Crystal & Case & Method & Remark & Result \\
\hline
the reaction Rh(EtCp)(chd)* → Rh(chd)* + (EtCp)* on Rh(111) precovered with 5.7 NH per nm² & 1.57 nm² cell, chd: 1,3-cyclohexadiene & harmonic transition-state theory on rev-vdW-DF2 & this method missed its lab check on clean surfaces' barriers; DFT didn't follow the whole path; may be too fast, as any rise to the separated fragments isn't counted & log10 of the forward rate constant in s⁻¹ (200 °C) -8.4; log10 of the forward rate constant in s⁻¹ (300 °C) -4.7; log10 of the forward rate constant in s⁻¹ (400 °C) -2.1; log10 of the reaction probability per collision from the gas (300 °C, if the layer doesn't block it) -14.4 \\
splitting of surface-bound SiI$_2$CH$_3$ into surface-bound SiICH$_3$ and one iodine adatom on the silicon/titanium-terminated (131) face of C54 TiSi$_2$ (a-axis shortest, c-axis longest) & - & harmonic transition-state theory on rev-vdW-DF2 & this method missed its lab check on barriers & log10 of the forward rate constant in s⁻¹ (200 °C) 12.4; log10 of the forward rate constant in s⁻¹ (300 °C) 12.5; log10 of the forward rate constant in s⁻¹ (400 °C) 12.5; log10 of the backward rate constant in s⁻¹ (300 °C, per site at unit coverages) 10.5 \\